First-principles data

Calculations on trigonal Zr4In2BN (P-3m1, #164) with r²SCAN yield a volume of 18.6 Å³/atom.
With r²SCAN+rVV10, we obtain for rhombohedral Y2SbTe (R3m, #160) a ħω_p (intraband, unscreened) of 2.92 eV, a minimum Drude plasma frequency over polarization directions of 1.67 eV, a lowest volume plasmon energy E_p of 15.26 eV, an interband absorption edge of 0.71 eV, an absorptance averaged over the solar spectrum in the opaque limit of 64 % and a fraction of daylight transmitted by a 10-nm-thick film of 50 %.
With r²SCAN, we obtain for triclinic NaCuPu2O8 (P-1, #2) an E_form of -2.11 eV atom⁻¹.
With r²SCAN, we obtain for rhombohedral Mg3HfNi8 (R3m, #160) a width of the photon-energy range with hyperbolic dispersion of 0.00 eV and an average interband contribution to Im(ε) in the 800–2500 nm range of 48.
With r²SCAN, we obtain for orthorhombic LaNiIn3 (Pnma, #62) an E_form of -0.50 eV atom⁻¹.
Calculations on Tb3MnB7 (Cmcm) with r²SCAN yield a 5d orbital population per Tb atom (occupied states) of 2.1, a centre of gravity of the occupied Tb 5d states with respect to the Fermi energy of -3.16 eV, a 3d orbital population per Mn atom (occupied states) of 5.7, a centre of gravity of the occupied Mn 3d states with respect to the Fermi energy of -2.52 eV, a 2p orbital population per B atom (occupied states) of 2.4 and a centre of gravity of the occupied B 2p states with respect to the Fermi energy of -3.79 eV.
Calculations on tetragonal MgRhGe (P4/nmm, #129) with r²SCAN yield a C11 of 179 GPa, a C12 of 80.3 GPa, a C13 of 67.8 GPa, a C33 of 174 GPa, a C44 of 29.0 GPa and a C66 of 88.6 GPa.
Calculations on monoclinic CsTi3Si2O(PO4)6 (C2/c, #15) with r²SCAN+U yield an E_above_hull of 0.0 meV per atom and a ρ_calc of 2.95 g cm⁻³.
Calculations on monoclinic Cs3Sm2TbSe6 (C2/m, #12) with r²SCAN+rVV10 (remark: 4f levels left out) yield a theoretical direct gap E_g^dir of 2.46 eV.
Calculations on tetragonal WNi3Pt12 (P4/mmm, #123) with r²SCAN yield a mean Bader basin volume V_Bader of W of 12.2 Å^3, a mean Bader basin volume V_Bader of Ni of 10.1 Å^3 and a mean Bader basin volume V_Bader of Pt of 15.9 Å^3.
Calculations on orthorhombic ZrZnIn (Amm2, #38) with r²SCAN yield a volume of 19.7 Å³/atom.
Calculations on rhombohedral BaSrMgRh (R3m, #160) with r²SCAN+rVV10 yield a Mg–Rh nearest-neighbor distance of 2.61 Å, a Sr–Mg nearest-neighbor distance of 3.30 Å and a Ba–Rh nearest-neighbor distance of 3.39 Å.
With r²SCAN, we obtain for the Mössbauer hyperfine parameters of 119Sn in orthorhombic Y3PdPt2InSn2 (Amm2, #38) a Sn isomer shift relative to CaSnO3 or SnO2 of 1.71 mm/s, a quadrupolar splitting for Sn of 0.54 mm/s, an electric field gradient V_zz at Sn of -6.40 ×10²¹ V/m² and an EFG asymmetry parameter η at the Sn site of 0.34.
With r²SCAN, we obtain for monoclinic NdGaGe2O7 (P2_1/c, #14) a C46 of -4.0 GPa.
Calculations on rhombohedral CsRhTe2 (R-3m, #166) with r²SCAN+rVV10 yield an electron effective mass of 0.27 m₀.
With r²SCAN, we obtain for ScMgTi2N (P4/mmm) an average QTAIM charge of Sc of 1.24 e, an average QTAIM charge of Mg of 1.36 e, an average QTAIM charge of Ti of -0.20 e and an average QTAIM charge of N of -2.20 e.
With r²SCAN+rVV10, we obtain for monoclinic CuC10N3H9Cl2 (C2, #5) a B_0 of 15 GPa.
Calculations on orthorhombic YMg6Ag6 (Immm, #71) with r²SCAN yield an electric field gradient V_zz at Y of -1.08 ×10²¹ V/m² and an EFG asymmetry parameter η at the Y site of 0.16.
With r²SCAN, we obtain for SrAgGa (C2/m) an electric field gradient V_zz at Ga of 4.52 ×10²¹ V/m², an EFG asymmetry parameter η at the Ga site of 0.74, an abs(C_Q) for Ga of 18.7 MHz and a highest ν_NQR(Ga) of 10.2 MHz.
Calculations on orthorhombic YZnGa (Imm2, #44) with r²SCAN yield a ħω_p (intraband, unscreened) of 5.11 eV, a minimum Drude plasma frequency over polarization directions of 4.67 eV, a lowest volume plasmon energy E_p of 14.03 eV, a localized surface plasmon resonance quality factor −ε_1/ε_2 at 633 nm of 0.35, an absorptance averaged over the solar spectrum in the opaque limit of 45 % and a fraction of daylight transmitted by a 10-nm-thick film of 40 %.
With r²SCAN+rVV10, we obtain for rhombohedral LuOCl (R-3m, #166) a 5d orbital population per Lu atom (occupied states) of 1.3, a normalized first moment of the occupied Lu 5d projected density of states about the VBM of -2.52 eV, a 4f orbital population per Lu atom (occupied states) of 14, a normalized first moment of the occupied Lu 4f projected density of states about the VBM of -1.88 eV, a 2p orbital population per O atom (occupied states) of 4.9 and a normalized first moment of the occupied O 2p projected density of states about the VBM of -2.10 eV.
With r²SCAN, we obtain for tetragonal Zr3MoRh2 (P4/mmm, #123) a Fermi-level density of states of 0.63 per eV per atom.
With r²SCAN, we obtain for orthorhombic NiPt4Al (Cmmm, #65) a ρ × λ (worst axis) of 14.9 ×10⁻¹⁶ Ω m² and a spin polarization of the current of 36 %.
Calculations on monoclinic Na3PaNp2N6 (C2/m, #12) with r²SCAN yield a mean Bader basin volume V_Bader of Na of 9.1 Å^3, a mean Bader basin volume V_Bader of Pa of 17.6 Å^3, a mean Bader basin volume V_Bader of Np of 17.0 Å^3 and a mean Bader basin volume V_Bader of N of 17.3 Å^3.